Simulation summary

An O atom (bonded to 3 Ga; 2.87 Å from the defect) at an O vacancy (charge +2; the missing O was bonded to 3 Ga; nearest metals Ga at 2.0 Å, Ga at 2.0 Å, Ga at 2.3 Å, Ga at 2.8 Å and Ga at 3.0 Å) in a-InGaO (In:Ga = 1:5) was studied in LAK on r²SCAN geometries (remark: such values missed their lab check; a learned potential made the glass), where its ¹⁷O quadrupolar coupling constant C_Q equals 4.95 MHz. Within DD-PBE0 + transition-state theory with r²SCAN prefactors, H_i in a-Ga2O3 (independent structural model 4 with 180 atoms) (remark: a learned potential made the glass; the activation energy is too high, to judge by measurements) is found to have a log10 of the defect diffusion coefficient in cm²/s for charge state +1 at 100 °C of -17.5, a log10 of the defect diffusion coefficient in cm²/s for charge state +1 at 200 °C of -14.1 and a log10 of the defect diffusion coefficient in cm²/s for charge state +1 at 300 °C of -11.9. The reaction Zr-O-H* + LaCp3 → Zr-O-La(C5H5)2* + CpH (next cycle's ligand exchange; following O-H* + ZrCl4 → O-ZrCl3* + HCl and then O-ZrCl3* + H2O → O-ZrCl2(OH)* + HCl and then O-ZrCl2(OH)* + H2O → O-ZrCl(OH)2* + HCl and then O-ZrCl(OH)2* + H2O → O-Zr(OH)3* + HCl; the grafted Zr is bonded to one O and one OH of the surface) on α-cristobalite SiO2(101) with 4.9 single silanols per nm² (1.63 nm² cell) was studied in r²SCAN+rVV10, where its highest occupied orbital energy E_HOMO of the unreacted slab (vacuum level at zero) equals -7.67 eV, its E_LUMO of the slab vs. vacuum (before the step) equals -1.26 eV and its change in the slab's outward dipole per supercell on going from the initial surface to the saddle point equals -0.07 e Å. Within PBE0-D3(BJ)/SMD//B3LYP-D4, aqueous-phase oxidation by H2O2 of the Si-H bond in silicon modeled as a Si(SiH3)2(OH)-H cluster (microsolvated by 3 additional H2O, c(etchant) = 1 mol/L, oxidation in multiple steps) (remark: this method missed its lab check) is found to have a ΔGIM relative to the sum of the isolated reactants (adduct intermediate, T = 25 °C) of 71.9 kJ/mol and a ΔG(TS2) vs. separated reactants (O–H formation, Si–H and O–O scission, H transfer, 25 °C) of 107.7 kJ/mol. The point defect Br_i in Ni3Si (trinickel silicide) (Pm-3m, no. 221) (most stable site, Br takes a site of Si and pushes that atom out, Br next to 10 Ni, one Si atom moved from its own site to a site of Ni, host Ni displaced off the lattice sites, Br taken from HBr with release of H2) was studied in PBEsol on rescaled r²SCAN geometries (remark: not checked against measurements; the small cell strains the interstitial, raising its energy), where its solution energy E_sol excluding zero-point energy equals 7.89 eV and its dissolution energy with r2SCAN zero-point correction equals 7.90 eV. An O atom (bonded to 4 In at 2.12 to 2.38 Å) (the higher in coupling of 2 such) in a-InZnO (In:Zn = 5:1) (defect-free, melt-quenched sample 7) was studied in r2SCAN meta-GGA (remark: such values missed their lab check; a learned potential made the glass), where its ¹⁷O quadrupolar coupling constant C_Q equals -1.26 MHz and its asymmetry parameter η of the electric field gradient tensor equals 0.27. Within HISS, interstitial O near the interface of orthorhombic Hf0.5Zr0.5O2(100) on amorphous SiO2 (3.0 Å into the orthorhombic Hf0.5Zr0.5O2 from interface 2, bonded to 1 Hf + 2 Zr at charge +1, bonded to 1 Hf + 2 Zr at charge -2) (remark: one site in one model; shallow levels aren't counted; includes a wider rearrangement of the stack; the defect moves or rebonds away from this site; its depth differs with its charge) is found to have a stable charge state with the Fermi level at the VBM of orthorhombic Hf0.5Zr0.5O2 of 1 e and a stable charge q for EF at the CBM of orthorhombic Hf0.5Zr0.5O2 of -2 e. Within r²SCAN+rVV10, a surface Zn atom (bonded to 4 O, and to F of the adsorbate; 1.1 Å below the adsorbate-free surface's top heavy atom) beside reacted ClF3 (split into ClF2 (on O and Zn) and F (on Zn)) on hydroxylated wurtzite ZnO(0001) (5.6 bridging OH/nm²) (adsorbed at a surface density of 0.92 × 10¹⁴ per cm²) (remark: the slab has an unscreened polarization field; other products may be lower) is found to have a distance from Zn to its nearest bonded O neighbour of 1.98 angstrom, a longest Zn–O bond of 2.19 angstrom and a zinc–fluorine bond distance to the adsorbate of 2.09 angstrom. Within r²SCAN ΔSCF, the point defect Te_O in m-hafnium oxide (charge +2, on the O site with 3 Hf at 2.04 to 2.14 Å, atom: O with 3 Hf at 2.09 to 2.26 Å and 1 Te at 2.21 Å, 2.2 Å from the defect) (remark: such values missed their lab check) is found to have an oxygen 1s core-electron binding energy minus its value at the same site in the defect-free lattice of 0.66 eV, an O 1s core-level binding energy shift relative to the average over O sites in the perfect crystal of 0.42 eV, an initial-state term of ΔEB(O 1s) (defective minus perfect crystal, same site) of 1.17 eV and a screening contribution to the O 1s binding-energy shift with respect to the corresponding site in the pristine crystal of -0.51 eV. gaseous BMe3(NHMe2) (name: (dimethylamine)trimethylboron) was studied in binary-encounter-Bethe (BEB) theory on Hartree-Fock orbitals with an ωB97M-V threshold (remark: not checked against measurements), where its electron-impact total ionization cross section (TICS) at 70 eV equals 19.4 Å², its electron-impact total ionization cross section (TICS) at 100 eV equals 18.9 Å², its electron-impact total ionization cross section (TICS) at 200 eV equals 14.9 Å², its electron-impact total ionization cross section (TICS) at 500 eV equals 8.65 Å² and its electron-impact total ionization cross section (TICS) at 1000 eV equals 5.23 Å². I_i migration in W (tungsten) (Pm-3n, no. 223) (exposed to I2 at 1 bar, extrapolated from infinite dilution, ignoring compound formation) was studied in r²SCAN+rVV10 + harmonic transition-state theory on rescaled r²SCAN geometries and vibrations (remark: not checked against measurements; the small cell strains the interstitial, raising its energy; the small cell strains the saddle, raising its energy), where its log₁₀ of the permeability Φ (atoms m⁻¹ s⁻¹) at 100 °C equals -155.3, its log₁₀ of the permeability Φ (atoms m⁻¹ s⁻¹) at 400 °C equals -78.6 and its log₁₀ of the permeability Φ (atoms m⁻¹ s⁻¹) at 800 °C equals -42.9. the reaction Ir(cod)(Cp)* + O* → Ir(cyclo[CCHCHCHCH])(cod)* + OH* on Ir(100) (cod: 1,5-cyclooctadiene) was studied in optB88-vdW//rev-vdW-DF2 (remark: the same calculation in rev-vdW-DF2 missed its lab check; a lower minimum lies just before the saddle), where its Ea relative to separately adsorbed reactants equals 0.48 eV.